Calculated properties

With r2SCAN, we obtain for Cs6 Hf1 O8 Rb2 Sn1 (Pc) a bulk modulus B of 30 GPa.
Calculations on As1 In2 P1 Sr1 (P6_3mc) with r2SCAN+rVV10 yield a bulk modulus B of 56 GPa.
Calculations on Ti2V3O10 (Pmn21) with r2SCAN+U yield a bulk modulus B of 211 GPa.
With r2SCAN, we obtain for Sr2CeO4 (distrontium cerate) (Pbca) a bulk modulus B of 98 GPa.
With r2SCAN+rVV10, we obtain for platinum tin selenide (PtSnSe) (R3) a bulk modulus B of 122 GPa.
Calculations on Ga2 Ge1 Mg1 Sb4 (I-4) with r2SCAN+rVV10 yield a bulk modulus B of 50 GPa.
With r2SCAN, we obtain for sodium nickel fluoride (Na2NiF4) (Pbam) a bulk modulus B of 64 GPa.
With r2SCAN, we obtain for lanthanum zinc tin oxide (La2ZnSnO6) (P2_1/c) a bulk modulus B of 155 GPa.
With r2SCAN, we obtain for mercury zinc selenide (HgZnSe2) (Pna2_1) a bulk modulus B of 57 GPa.
With r2SCAN+rVV10, we obtain for lithium barium phosphide (LiBaP) (P6_3/mmc) a bulk modulus B of 43 GPa.
With LDA, we obtain for AgHg3 (P-6m2) a bulk modulus B of 79 GPa.
With r2SCAN+rVV10, we obtain for silver copper aluminum telluride (AgCuAl2Te4) (I-4) a bulk modulus B of 54 GPa.
With r2SCAN, we obtain for Ga1 N4 P1 Si1 (R-3) a bulk modulus B of 232 GPa.
With r2SCAN+rVV10, we obtain for intermetallic K8SnBi4 (Fd-3m) a bulk modulus B of 14 GPa.
With r2SCAN, we obtain for Mg1 N16 Sc6 Ti8 Zn1 (Pmm2) a bulk modulus B of 246 GPa.
With r2SCAN, we obtain for intermetallic TmOs2 (P6_3/mmc) a bulk modulus B of 235 GPa.
Calculations on Ba6 Gd2 O18 Te3 (R-3m) with r2SCAN yield a bulk modulus B of 111 GPa.
Calculations on titanium molybdenum nitride (Ti3MoN4) (Pm-3m) with r2SCAN yield a bulk modulus B of 312 GPa.
Calculations on MgZnSe2 (Pmn21) with r2SCAN+rVV10 yield a bulk modulus B of 58 GPa.
Calculations on calcium lanthanum oxide (CaLaO2) (Fd-3m) with r2SCAN yield a bulk modulus B of 122 GPa.
With r2SCAN, we obtain for calcium aluminum silicide (CaAlSi) (Pnma) a bulk modulus B of 53 GPa.
Calculations on Y2SnS5 (Imm2) with r2SCAN yield a bulk modulus B of 43 GPa.
With r2SCAN, we obtain for potassium barium yttrium sulfide (KBaYS3) (C2/m) a bulk modulus B of 47 GPa.
With r2SCAN, we obtain for Mg8Ti4O7N5 (C2/m) a bulk modulus B of 200 GPa.
With r2SCAN+rVV10, we obtain for Cd1 Pb1 Se4 Si1 (Fdd2) a bulk modulus B of 33 GPa.
With r2SCAN+rVV10, we obtain for osarsite (OsAsS) a bulk modulus B of 190 GPa.
Calculations on magnesium gold oxide (MgAu2O4) (P2_1/c) with r2SCAN yield a bulk modulus B of 93 GPa.
With r2SCAN+rVV10, we obtain for Al2 Ge1 Se1 (I-42d) a bulk modulus B of 65 GPa.
Calculations on Rb3NaEr2(IO3)F9 (R3m) with r2SCAN yield a bulk modulus B of 48 GPa.
With r2SCAN, we obtain for WP (tungsten phosphide) (I4_1md) a bulk modulus B of 256 GPa.
With r2SCAN, we obtain for calcium tantalum niobium oxide (Ca3Ta4Nb2O12) (Pmm2) a bulk modulus B of 172 GPa.
With r2SCAN+U, we obtain for manganese hafnium oxide (MnHfO3) (R-3) a bulk modulus B of 161 GPa.